HISS run on an O vacancy with added H near the interface of amorphous HfO2 on amorphous Al2O3, 0.1 Å into the amorphous Al2O3 from interface 1 (remark: one site in one model; the defect moves or rebonds away from this site; a lower structure may be missing; the passivant doesn't stay bonded at the defect; its depth differs with its charge; not checked against measurements) finished: passivation reaction energy (negative if exothermic) exchanging atoms with H2 molecules (Fermi level at mid-gap of amorphous HfO2) = -0.42 eV
HISS run on an O vacancy with added 2 H near the interface of monoclinic HfO2(001) on amorphous SiO2, 2.0 Å into the amorphous SiO2 from interface 1 (remark: one site in one model; not checked against measurements) finished: passivation reaction energy (negative if exothermic) exchanging atoms with H2 molecules (Fermi level at mid-gap of monoclinic HfO2) = -0.26 eV